{"compound": "TaMoAu", "space_group": "Cmmm", "method": "DFT-HSE06", "enthalpy of formation [eV/atom]": -0.04}
{"compound": "AgLaSrSe₃", "space_group": "C2/m", "method": "DFT-r2SCAN", "enthalpy of formation [eV/atom]": -1.78}
{"compound": "PtCs₂F₆", "space_group": "Fm3̄m", "method": "rev-vdW-DF2", "remark": "doubtful: it includes the strain energy of another functional's geometry", "enthalpy of formation [eV/atom]": -2.30}
{"compound": "In₆Sc₄MgCa", "space_group": "C2/m", "method": "PET-OMAD-S (machine-learned potential)", "enthalpy of formation [eV/atom]": -0.39}